Crystal  Symmetry  Functional  Interband ε2 at 0.5 eV  Interband ε2 at 0.75 eV  Interband ε2 at 1 eV  Interband ε2 at 1.25 eV  Interband ε2 at 1.5 eV  Interband ε2 at 2 eV
Ag4Si  P-421c  r2SCAN  64  24  15  16  31  34